Calculated properties

Compound  System  Method  Remark  Result
isolated neutral Mg–Ru diatomic system  lowest state found, referenced to the free atoms  scalar-relativistic MP2  not checked against measurements  V(r = 0.7 Å) 346.7 eV; V(r = 0.8 Å) 220.5 eV; V(r = 0.9 Å) 141.5 eV; V(r = 1 Å) 90.42 eV; V(r = 1.1 Å) 57.40 eV; V(r = 1.2 Å) 36.57 eV
isolated neutral Zn–Cd diatomic system  lowest state found, referenced to the free atoms  scalar-relativistic ωB97M-V  not checked against measurements  V(r = 1.4 Å) 29.22 eV; V(r = 1.5 Å) 19.39 eV; V(r = 1.6 Å) 13.02 eV; V(r = 1.8 Å) 6.042 eV; V(r = 2 Å) 2.889 eV; V(r = 2.2 Å) 1.405 eV
isolated neutral Mg–Cu diatomic system  lowest state found, referenced to the free atoms  scalar-relativistic ωB97M-V  not checked against measurements  V(r = 1 Å) 54.19 eV; V(r = 1.1 Å) 33.94 eV; V(r = 1.2 Å) 21.79 eV; V(r = 1.3 Å) 14.28 eV; V(r = 1.4 Å) 9.440 eV; V(r = 1.5 Å) 6.208 eV
isolated neutral N–Zn diatomic system  lowest state found, referenced to the free atoms  scalar-relativistic Hartree-Fock  not checked against measurements  V(r = 0.125 Å) 10068.8 eV; V(r = 0.15 Å) 7262.0 eV; V(r = 0.2 Å) 4110.4 eV; V(r = 0.25 Å) 2552.0 eV; V(r = 0.3 Å) 1707.7 eV; V(r = 0.35 Å) 1199.8 eV
isolated neutral Na–Mn diatomic system  lowest state found, referenced to the free atoms  scalar-relativistic LDA  not checked against measurements  V(r = 2.8 Å) -0.321 eV
an isolated pair of neutral Li and Cu atoms  lowest electronic state found, relative to the separate atoms  scalar-relativistic CCSD(T)  not checked against measurements  V(r = 0.3 Å) 727.6 eV; V(r = 0.35 Å) 492.5 eV; V(r = 0.4 Å) 347.8 eV; V(r = 0.45 Å) 254.2 eV; V(r = 0.5 Å) 190.3 eV; V(r = 0.6 Å) 110.0 eV
an isolated pair of neutral La atoms  lowest electronic state found, relative to the separate atoms  scalar-relativistic CCSD(T)  not checked against measurements  V(r = 0.8 Å) 795.3 eV; V(r = 0.9 Å) 508.9 eV; V(r = 1 Å) 340.1 eV; V(r = 1.1 Å) 235.9 eV; V(r = 1.2 Å) 166.6 eV; V(r = 1.4 Å) 83.77 eV
isolated neutral Mg–Lu diatomic system  lowest state found, referenced to the free atoms  scalar-relativistic r2SCAN  not checked against measurements  V(r = 2 Å) 3.416 eV; V(r = 2.2 Å) 1.783 eV; V(r = 2.4 Å) 0.890 eV; V(r = 2.6 Å) 0.259 eV; V(r = 2.8 Å) -0.162 eV; V(r = 3 Å) -0.358 eV
isolated neutral Zn–Nb diatomic system  lowest state found, referenced to the free atoms  scalar-relativistic LDA  not checked against measurements  V(r = 0.7 Å) 571.5 eV; V(r = 0.8 Å) 332.0 eV; V(r = 0.9 Å) 203.1 eV; V(r = 1 Å) 128.1 eV; V(r = 1.1 Å) 81.90 eV; V(r = 1.2 Å) 52.70 eV
an isolated pair of neutral Mo and I atoms  lowest electronic state found, relative to the separate atoms  scalar-relativistic Hartree-Fock  not checked against measurements  V(r = 2.4 Å) -0.975 eV
isolated neutral Al–Pb diatomic system  lowest state found, referenced to the free atoms  scalar-relativistic PBE0  not checked against measurements  V(r = 0.6 Å) 891.6 eV; V(r = 0.7 Å) 538.8 eV; V(r = 0.8 Å) 338.2 eV; V(r = 0.9 Å) 212.8 eV
isolated neutral Os–Os atom pair  lowest state found, referenced to the free atoms  scalar-relativistic r2SCAN  not checked against measurements  V(r = 0.45 Å) 7594.0 eV; V(r = 0.5 Å) 5332.1 eV; V(r = 0.6 Å) 2694.1 eV; V(r = 0.7 Å) 1470.9 eV; V(r = 0.8 Å) 837.7 eV; V(r = 0.9 Å) 489.4 eV
isolated neutral Xe–Re diatomic system  lowest state found, referenced to the free atoms  scalar-relativistic ωB97M-V  not checked against measurements  V(r = 0.4 Å) 8620.7 eV; V(r = 0.45 Å) 5978.2 eV; V(r = 0.5 Å) 4293.1 eV; V(r = 0.6 Å) 2376.8 eV; V(r = 0.7 Å) 1372.6 eV; V(r = 0.8 Å) 818.1 eV
an isolated pair of neutral Ba and Ir atoms  lowest electronic state found, relative to the separate atoms  scalar-relativistic MP2  not checked against measurements  V(r = 0.45 Å) 6266.2 eV; V(r = 0.5 Å) 4525.8 eV; V(r = 0.7 Å) 1446.0 eV; V(r = 1 Å) 333.7 eV; V(r = 1.1 Å) 207.7 eV
an isolated pair of neutral Na and Re atoms  lowest electronic state found, relative to the separate atoms  scalar-relativistic MP2  not checked against measurements  V(r = 0.7 Å) 374.9 eV; V(r = 0.8 Å) 230.2 eV
isolated neutral Mg–Fe diatomic system  lowest state found, referenced to the free atoms  scalar-relativistic MP2  not checked against measurements  V(r = 0.45 Å) 854.7 eV; V(r = 0.5 Å) 625.7 eV; V(r = 0.6 Å) 359.8 eV; V(r = 0.7 Å) 222.6 eV; V(r = 0.8 Å) 142.1 eV; V(r = 0.9 Å) 89.30 eV
isolated neutral Ne–Tc diatomic system  lowest state found, referenced to the free atoms  scalar-relativistic r2SCAN  not checked against measurements; r2SCAN's free Tc atom has a configuration that isn't the lowest in CCSD(T)  V(r = 2.4 Å) 0.281 eV; V(r = 2.6 Å) 0.140 eV; V(r = 2.8 Å) 0.067 eV
isolated neutral H–Ca diatomic system  lowest state found, referenced to the free atoms  scalar-relativistic MP2  not checked against measurements  V(r = 1.3 Å) 1.744 eV; V(r = 1.4 Å) 0.583 eV; V(r = 1.5 Å) -0.254 eV
isolated neutral H–Br diatomic system  lowest state found, referenced to the free atoms  scalar-relativistic PBE0  not checked against measurements  V(r = 0.05 Å) 6785.6 eV; V(r = 0.07 Å) 4251.8 eV; V(r = 0.1 Å) 2494.9 eV; V(r = 0.125 Å) 1740.7 eV; V(r = 0.15 Å) 1267.2 eV; V(r = 0.2 Å) 725.3 eV
isolated neutral He–Rh diatomic system  lowest state found, referenced to the free atoms  scalar-relativistic MP2  not checked against measurements  V(r = 0.7 Å) 65.10 eV; V(r = 0.8 Å) 38.74 eV; V(r = 0.9 Å) 23.21 eV; V(r = 1 Å) 13.80 eV; V(r = 1.1 Å) 8.070 eV; V(r = 1.2 Å) 4.610 eV
isolated neutral B–Co diatomic system  lowest state found, referenced to the free atoms  scalar-relativistic ωB97M-V  not checked against measurements  V(r = 0.1 Å) 9644.3 eV; V(r = 0.125 Å) 6728.8 eV; V(r = 0.15 Å) 4909.7 eV; V(r = 0.2 Å) 2816.0 eV; V(r = 0.25 Å) 1729.0 eV; V(r = 0.3 Å) 1125.1 eV
an isolated pair of neutral Sb and Tl atoms  lowest electronic state found, relative to the separate atoms  scalar-relativistic PBE0  not checked against measurements  V(r = 0.9 Å) 559.7 eV; V(r = 1 Å) 356.0 eV; V(r = 1.1 Å) 226.9 eV
isolated neutral K–Mo diatomic system  lowest state found, referenced to the free atoms  scalar-relativistic CCSD(T)  not checked against measurements  V(r = 0.35 Å) 3930.2 eV; V(r = 0.4 Å) 2720.7 eV; V(r = 0.45 Å) 1944.9 eV; V(r = 0.5 Å) 1435.5 eV; V(r = 0.6 Å) 833.2 eV; V(r = 0.7 Å) 510.0 eV
isolated neutral Cr–Hg diatomic system  lowest state found, referenced to the free atoms  scalar-relativistic LDA  not checked against measurements  V(r = 2.2 Å) 0.342 eV; V(r = 2.4 Å) -0.344 eV; V(r = 2.6 Å) -0.557 eV
isolated neutral B–N diatomic system  lowest state found, referenced to the free atoms  scalar-relativistic LDA  not checked against measurements  V(r = 0.6 Å) 64.38 eV; V(r = 0.7 Å) 33.73 eV; V(r = 0.8 Å) 15.19 eV; V(r = 0.9 Å) 4.336 eV; V(r = 1 Å) -1.624 eV; V(r = 1.1 Å) -4.549 eV
isolated neutral S–Zr diatomic system  lowest state found, referenced to the free atoms  scalar-relativistic CCSD(T)  not checked against measurements  V(r = 0.2 Å) 11615.2 eV; V(r = 0.25 Å) 7109.0 eV; V(r = 0.3 Å) 4647.9 eV; V(r = 0.35 Å) 3223.6 eV; V(r = 0.4 Å) 2328.9 eV; V(r = 0.45 Å) 1672.5 eV
isolated neutral Mn–Ag diatomic system  lowest state found, referenced to the free atoms  scalar-relativistic Hartree-Fock  not checked against measurements  V(r = 0.25 Å) 11899.9 eV; V(r = 0.3 Å) 7630.6 eV; V(r = 0.35 Å) 5131.2 eV; V(r = 0.4 Å) 3575.2 eV; V(r = 0.45 Å) 2568.6 eV; V(r = 0.5 Å) 1897.8 eV
isolated neutral Ne–Ru diatomic system  lowest state found, referenced to the free atoms  scalar-relativistic Hartree-Fock  not checked against measurements  V(r = 1.8 Å) 3.042 eV; V(r = 2 Å) 1.510 eV; V(r = 2.2 Å) 0.815 eV; V(r = 2.4 Å) 0.471 eV; V(r = 2.6 Å) 0.286 eV; V(r = 2.8 Å) 0.178 eV
isolated neutral S–Br diatomic system  lowest state found, referenced to the free atoms  scalar-relativistic Hartree-Fock  not checked against measurements  V(r = 1.1 Å) 72.34 eV; V(r = 1.2 Å) 46.73 eV; V(r = 1.3 Å) 29.42 eV; V(r = 1.4 Å) 17.96 eV; V(r = 1.5 Å) 10.49 eV; V(r = 1.6 Å) 5.700 eV
an isolated pair of neutral Al and Sr atoms  lowest electronic state found, relative to the separate atoms  scalar-relativistic PBE0  not checked against measurements  V(r = 0.5 Å) 1027.7 eV; V(r = 0.6 Å) 582.1 eV; V(r = 0.7 Å) 349.1 eV; V(r = 0.8 Å) 225.7 eV; V(r = 0.9 Å) 154.1 eV; V(r = 1 Å) 108.0 eV
isolated neutral Ti–Pd diatomic system  lowest state found, referenced to the free atoms  scalar-relativistic LDA  not checked against measurements  V(r = 0.25 Å) 10361.3 eV; V(r = 0.3 Å) 6818.2 eV; V(r = 0.35 Å) 4567.8 eV; V(r = 0.4 Å) 3190.2 eV; V(r = 0.45 Å) 2295.8 eV; V(r = 0.5 Å) 1693.0 eV
isolated neutral Ti–Cr diatomic system  lowest state found, referenced to the free atoms  scalar-relativistic CCSD(T)  not checked against measurements; less sure, as one determinant describes the pair poorly  V(r = 1.4 Å) 3.858 eV; V(r = 1.5 Å) 1.739 eV; V(r = 1.6 Å) 0.261 eV